DFT results

r2SCAN+rVV10 gives a top Sr atom (originally bonded to 7 F) carrying 1 en (en = ethylenediamine) on (111) SrF2 surface (1.29 nm² surface cell) a Bader charge of the Sr atom of 1.72 e, a total Bader charge of the ligands of 0.02 e, an outward displacement of the Sr atom of 0.09 Å, a length of the Sr atom's shortest bond to the surface of 2.50 Å and a number of the Sr atom's remaining bonds to the surface of 7.
r²SCAN gives substitutional strontium on the barium site in tetragonal barium titanate in P4mm (remark: the perfect host is probably unstable at 0 K; this charge state isn't settled) a Bader charge of the Sr atom (defect charge +2) of 1.65 e.
r2SCAN+rVV10 predicts that substitutional strontium on the molybdenum site in 2H-molybdenum diselenide has a Bader charge of the Sr atom (defect charge 0) of 1.28 e and a Bader charge of the Sr atom (defect charge -2) of 1.25 e.